Calculated properties

With HSE06 on r2SCAN+rVV10 geometries, we obtain for a free-standing Hf<sub>0.5</sub>Zr<sub>0.5</sub>O<sub>2</sub> slab (parent phase: monoclinic P21/c, orientation: (011), cation layers: 7) (Hf and Zr ordered on alternating planes, unpassivated) (remark: not checked against measurements; the k-mesh can miss a band edge) an IE (higher-E<sub>vac</sub> face) of 7.14 eV, an ionisation energy on the lower-vacuum-level side of 6.72 eV, an electron affinity referenced to the higher of the slab's two vacuum levels of 2.12 eV, an electron affinity χ at the face with the lower vacuum level of 1.69 eV and a calculated energy band gap (counting any surface states) of 5.03 eV. With r2SCAN+rVV10, we obtain for a freestanding (101)-oriented tetragonal ZrO<sub>2</sub> (P42/nmc) thin film with a thickness of 5 cation layers (indexed in a 3.6 × 3.6 × 5.2 Å basis, double-sided HF adsorption, 1 per side per 45 Å² cell) (remark: the same calculation in HSE06 missed its lab check; sensitive to the arrangement of H; the k-mesh can miss a band edge) an ionisation potential from the bulk valence band maximum averaged over the two faces of 7.83 eV. With r2SCAN+rVV10, we obtain for a free-standing (111) slab of polar orthorhombic (Pca21) HfO<sub>2</sub> with 3 cation layers (P ∥ c, 1×2 cell, 1 O²⁻ moved (P− face → P+ face) per 90 Å²) (remark: not checked against measurements; the k-mesh can miss a band edge) an ionization potential of the positively poled surface of 6.96 eV, an ionisation energy I of the surface with negative bound charge of 6.76 eV, a χ (P⁺ surface) of 2.51 eV, an electron affinity χ of the negatively poled surface of 2.30 eV and a calculated energy band gap (counting any surface states) of 4.45 eV.